Calculated properties

## aqueous conversion of [Ba(HO2)(H2O)8]⁺ (capped square antiprismatic, singlet, ligand bound by 1 O, protonated at O) to [Ba(HO2)(H2O)6]⁺ (square antiprismatic, singlet, ligand bound by 1 O and 1 OH, protonated at coordinated O), balanced by liquid water; ligand, in any protonation state: peroxide
r²SCAN-D4/SMD//B3LYP-D4 with no outer waters results
remark: not checked against measurements
standard Gibbs energy change at 25 °C: -11.0 kJ/mol

## octahedral-to-trigonal-bipyramidal conversion of singlet [ZrCl2(OH)3(H2O)]⁻ into singlet [ZrCl2(OH)3]⁻ in water, equation balanced using liquid H2O
PBE0-D3(BJ)/SMD//B3LYP-D4 with no outer waters results
remark: not checked against measurements
standard Gibbs energy change at 25 °C: 8.2 kJ/mol

## aqueous conversion of [Au(C2H3N3)(H2O)3]³⁺ (square planar, singlet, ligand bound by 1 ring N, protonated at ring N) to [Au(C2H4N3)(OH)(H2O)2]³⁺ (square planar, singlet, ligand bound by 1 ring N, protonated at ring N ×2), balanced by liquid water; ligand, in any protonation state: 1,2,4-triazole
LC-ωPBE-D3(BJ)/SMD//B3LYP-D4 with no outer waters results
remark: not checked against measurements
standard Gibbs energy change at 25 °C: -8.2 kJ/mol

## aqueous conversion of [Cu(C3H4N2)(H2O)3]⁺ (roughly seesaw, singlet, ligand bound by 1 ring N, protonated at ring N) to [Cu(C3H4N2)(H2O)2]⁺ (T-shaped, singlet, ligand bound by 1 ring N, protonated at ring N), balanced by liquid water; ligand, in any protonation state: pyrazole
r²SCAN-D4/SMD//B3LYP-D4 with no outer waters results
remark: not checked against measurements
standard Gibbs energy change at 25 °C: -5.3 kJ/mol

## aqueous conversion of [Zn(C2H4NO2)(OH)(H2O)3] (octahedral, singlet, ligand bound by 1 amine N and 1 carboxyl O) to [Zn(C2H4NO2)(OH)(H2O)] (tetrahedral, singlet, ligand bound by 1 amine N and 1 carboxyl O), balanced by liquid water; ligand, in any protonation state: glycinate
r²SCAN-D4/SMD//B3LYP-D4 with no outer waters results
remark: not checked against measurements
standard Gibbs energy change at 25 °C: -10.6 kJ/mol

## the aqueous conversion of [Ni(C6H5O2)(H2O)4]⁺ (octahedral, triplet, ligand bound by 1 phenolic O and 1 phenolic OH, protonated at coordinated phenolic O) to [Ni(C6H5O2)(H2O)5]⁺ (octahedral, triplet, ligand bound by 1 phenolic O, protonated at phenolic O), balanced by liquid water; ligand, in any protonation state: catecholate
ωB97M-V/SMD//B3LYP-D4 with no outer waters results
remark: not checked against measurements
standard Gibbs energy change at 25 °C: 15.6 kJ/mol

## aqueous conversion of [Ag(NH2OH)(H2O)3]⁺ (roughly seesaw, singlet, ligand bound by 1 amine N, protonated at O on N) to [Ag(NH2OH)(H2O)]⁺ (linear, singlet, ligand bound by 1 amine N, protonated at O on N), balanced by liquid water; ligand, in any protonation state: hydroxylamine
PBE0-D3(BJ)/SMD//B3LYP-D4 with no outer waters results
remark: not checked against measurements
standard Gibbs energy change at 25 °C: -6.1 kJ/mol

## aqueous conversion of [BiF(H2O)7]²⁺ (dodecahedral, singlet) to [BiF(H2O)5]²⁺ (pentagonal pyramidal, singlet), equation balanced using liquid H2O
r²SCAN-D4/SMD//B3LYP-D4 with no outer waters results
remark: not checked against measurements
standard Gibbs energy change at 25 °C: 12.0 kJ/mol

## the aqueous conversion of [Si(C4H5O6)(OH)3] (tetrahedral, singlet, ligand bound by 1 alcohol O, protonated at alcohol O and carboxyl O ×2) to [Si(C4H4O6)(OH)2] (tetrahedral, singlet, ligand bound by 2 alcohol O, protonated at carboxyl O ×2), balanced by liquid water; ligand, in any protonation state: L-tartrate
r²SCAN-D4/SMD//B3LYP-D4 with no outer waters results
remark: not checked against measurements
standard Gibbs energy change at 25 °C: 11.9 kJ/mol

## the aqueous conversion of [Fe(CN)2(H2O)4]⁺ (octahedral, sextet, ligand bound by 2 C) to [Fe(CN)(HCN)(OH)(H2O)3]⁺ (octahedral, sextet, ligand bound by 1 C and 1 N, protonated at C), balanced by liquid water; ligand, in any protonation state: cyanide
LC-ωPBE-D3(BJ)/SMD//B3LYP-D4 with no outer waters results
remark: not checked against measurements
standard Gibbs energy change at 25 °C: -10.7 kJ/mol

## aqueous conversion of [Cu(H2O)6]²⁺ (octahedral, doublet) to [Cu(H2O)5]²⁺ (square pyramidal, doublet), equation balanced using liquid H2O
ωB97M-V/SMD//B3LYP-D4 with no outer waters results
remark: not checked against measurements
standard Gibbs energy change at 25 °C: 5.5 kJ/mol

## aqueous conversion of [Cr(C3H2O4)(H2O)4]⁺ (octahedral, quartet, ligand bound by 2 carboxyl O) to [Cr(C3H3O4)(OH)(H2O)4]⁺ (octahedral, quartet, ligand bound by 1 carboxyl O, protonated at carboxyl O), balanced by liquid water; ligand, in any protonation state: malonate
ωB97M-V/SMD//B3LYP-D4 with no outer waters results
remark: not checked against measurements
standard Gibbs energy change at 25 °C: 32.6 kJ/mol

## aqueous conversion of [Cu(C5H7NO4)(H2O)]⁻ (T-shaped, singlet, ligand bound by 1 amine N and 1 carboxyl O) to [Cu(C5H7NO4)(H2O)2]⁻ (T-shaped, singlet, ligand bound by 1 amine N), balanced by liquid water; ligand, in any protonation state: L-glutamate
ωB97M-V/SMD//B3LYP-D4 with 12 explicit outer waters and a learned potential's vibrations results
remark: not checked against measurements; unsure by about 10 kJ/mol
standard Gibbs energy change at 25 °C: 11.0 kJ/mol

## aqueous conversion of [Cu(HS)(H2O)4]⁺ (square pyramidal, doublet) to [Cu(HS)(H2O)5]⁺ (octahedral, doublet), balanced by liquid water; ligand, in any protonation state: sulfide
PBE0-D3(BJ)/SMD//B3LYP-D4 with no outer waters results
remark: not checked against measurements
standard Gibbs energy change at 25 °C: 4.2 kJ/mol

## aqueous conversion of [MoOCl2(OH)(H2O)2] (distorted octahedral, doublet) to [MoOCl2(OH)(H2O)] (trigonal bipyramidal, doublet), equation balanced using liquid H2O
ωB97M-V/SMD//B3LYP-D4 with no outer waters results
remark: not checked against measurements
standard Gibbs energy change at 25 °C: 3.8 kJ/mol

## the aqueous conversion of [Cu(S2O3)(H2O)3]⁻ (roughly seesaw, singlet, ligand bound by 1 S) to [Cu(S2O3)(H2O)]⁻ (linear, singlet, ligand bound by 1 S), balanced by liquid water; ligand, in any protonation state: thiosulfate
PBE0-D3(BJ)/SMD//B3LYP-D4 with no outer waters results
remark: not checked against measurements
standard Gibbs energy change at 25 °C: -4.8 kJ/mol

## aqueous conversion of [Fe(C4H4O5)(H2O)4]⁺ (octahedral, sextet, ligand bound by 1 alcohol O and 1 carboxyl O, protonated at carboxyl O) to [Fe(C4H4O5)(H2O)3]⁺ (octahedral, sextet, ligand bound by 1 alcohol O and 2 carboxyl O, protonated at carboxyl O), balanced by liquid water; ligand, in any protonation state: L-malate
LC-ωPBE-D3(BJ)/SMD//B3LYP-D4 with no outer waters results
remark: not checked against measurements
standard Gibbs energy change at 25 °C: 8.3 kJ/mol

## aqueous conversion of [Fe(NO3)2(H2O)4]⁺ (octahedral, sextet, ligand bound by 2 O) to [Fe(NO3)2(H2O)3]⁺ (pentagonal bipyramidal, sextet, ligand bound by 4 O), balanced by liquid water; ligand, in any protonation state: nitrate
ωB97M-V/SMD//B3LYP-D4 with no outer waters results
remark: not checked against measurements
standard Gibbs energy change at 25 °C: -21.0 kJ/mol

## aqueous conversion of [TaF5(H2O)2] (capped trigonal prismatic, singlet) to [TaF5(H2O)] (octahedral, singlet), equation balanced using liquid H2O
ωB97M-V/SMD//B3LYP-D4 with 12 explicit outer waters and a learned potential's vibrations results
remark: not checked against measurements; unsure by about 10 kJ/mol
standard Gibbs energy change at 25 °C: 9.0 kJ/mol

## aqueous conversion of [CeF(H2O)7]³⁺ (square antiprismatic, singlet) to [CeF(H2O)8]³⁺ (tricapped trigonal prismatic, singlet), equation balanced using liquid H2O
r²SCAN-D4/SMD//B3LYP-D4 with no outer waters results
remark: not checked against measurements
standard Gibbs energy change at 25 °C: 0.2 kJ/mol

## aqueous conversion of [TiO(C4H6O6)(H2O)4]²⁺ (octahedral, singlet, ligand bound by 1 carboxyl O, protonated at alcohol O ×2 and carboxyl O ×2) to [Ti(C4H5O6)(OH)(H2O)3]²⁺ (octahedral, singlet, ligand bound by 1 alcohol O and 1 carboxyl O, protonated at alcohol O and carboxyl O ×2), balanced by liquid water; ligand, in any protonation state: L-tartrate
ωB97M-V/SMD//B3LYP-D4 with 12 explicit outer waters and a learned potential's vibrations results
remark: not checked against measurements; unsure by about 10 kJ/mol
standard Gibbs energy change at 25 °C: 1.0 kJ/mol

## aqueous conversion of [Ni(C2H3O3)(H2O)4]⁺ (octahedral, triplet, ligand bound by 1 alcohol OH and 1 carboxyl O, protonated at coordinated alcohol O) to [Ni(C2H3O3)(H2O)5]⁺ (octahedral, triplet, ligand bound by 1 carboxyl O, protonated at alcohol O), balanced by liquid water; ligand, in any protonation state: glycolate
LC-ωPBE-D3(BJ)/SMD//B3LYP-D4 with no outer waters results
remark: not checked against measurements
standard Gibbs energy change at 25 °C: 5.1 kJ/mol

## the aqueous conversion of [Ga(HCO3)(OH)(H2O)4]⁺ (octahedral, singlet, ligand bound by 1 O, protonated at O) to [Ga(HCO3)(OH)(H2O)3]⁺ (octahedral, singlet, ligand bound by 2 O, protonated at O), balanced by liquid water; ligand, in any protonation state: carbonate
ωB97M-V/SMD//B3LYP-D4 with no outer waters results
remark: not checked against measurements
standard Gibbs energy change at 25 °C: 6.6 kJ/mol

## aqueous conversion of [Pt(C2H7NO)(H2O)2]²⁺ (square planar, singlet, ligand bound by 1 alcohol OH and 1 amine N, protonated at coordinated alcohol O) to [Pt(C2H7NO)(H2O)3]²⁺ (square planar, singlet, ligand bound by 1 amine N, protonated at alcohol O), balanced by liquid water; ligand, in any protonation state: ethanolamine
PBE0-D3(BJ)/SMD//B3LYP-D4 with no outer waters results
remark: not checked against measurements
standard Gibbs energy change at 25 °C: 5.2 kJ/mol